DFT results

## monoclinic Li2 Mn1 O6 Te1 (No. 5), neutral lithium self-interstitial, 30-atom cell, from the pure elements
hybrid DFT (HSE06) results
remark: doubtful: it includes the strain energy of another functional's geometry
formation energy E_f: -2.35 eV